DFT results

| crystal | space group | case | functional | remark | result |
|---|---|---|---|---|---|
| Mn8Si | I4/mmm | - | BEEF-vdW | doubtful: the cells may be in different spin or electronic states, so their differences needn't come from the stated change | density of states within about 0.4 eV of the Fermi level 1.283 states/eV per atom |
| CaPdIn5 | P4/mmm | - | GGA-PBEsol | - | density of states within about 0.4 eV of the Fermi level 0.352 states/eV per atom |
| Ba3Ge2Te6 | I4/mmm | neutral missing tellurium atom (6-fold site), 33 atoms per supercell | GGA-PBEsol | - | density of states within about 0.4 eV of the Fermi level 0.203 states/eV per atom |
| RuRh5Pd2 | I4/mmm | - | EV93 | - | density of states within about 0.4 eV of the Fermi level 1.337 states/eV per atom |
| NiAg7Au4In4 | P-43m | - | GGA-PBEsol | - | density of states within about 0.4 eV of the Fermi level 0.330 states/eV per atom |
| MgPtIn4 | I4/mcm | cobalt at the platinum position, on 1 of 4 sublattice sites | GGA-PBEsol | - | density of states within about 0.4 eV of the Fermi level 0.457 states/eV per atom |
| L12 VPd3 | - | - | r²SCAN | doubtful | density of states within about 0.4 eV of the Fermi level 0.967 states/eV per atom |
| SrNi2Si | Pmmn | - | GGA-PBEsol | - | density of states within about 0.4 eV of the Fermi level 0.481 states/eV per atom |
| Hf2ZrFe9 | R-3m | molybdenum at the zirconium position, on 1 of 4 sublattice sites | r²SCAN | - | density of states within about 0.4 eV of the Fermi level 0.546 states/eV per atom; spin polarisation near the Fermi level -12.60 %; net spin moment of the cell 73.75 μB; largest spin moment on one atom 2.640 μB |
| Ta2Nb2Mn | I4/mmm | tungsten at the tantalum position, on 1 of 10 sublattice sites | mBEEF | - | density of states within about 0.4 eV of the Fermi level 0.793 states/eV per atom |
| PtPbAsO6 | P312 | neutral platinum self-interstitial, 27 atoms per supercell | GGA-PBEsol | - | density of states within about 0.4 eV of the Fermi level 0.310 states/eV per atom |
| niobium diselenide | P-6m2 | - | OFR2 | - | density of states within about 0.4 eV of the Fermi level 0.759 states/eV per atom |